Simulation summary

Within r²SCAN, ordered Sr₂Mg₀.₅Zn₀.₅N₂ (Cmmm, #65) is found to have a volume of 20 Å³ per atom.